Calculations on BeZnSi2P4 (space group I-4, #82) with r²SCAN+rVV10 yield a density ρ of 2.99 g/cm^3, an energy relative to competing phases of 10 meV atom⁻¹ and an atomisation energy per atom of 4.09 eV/atom.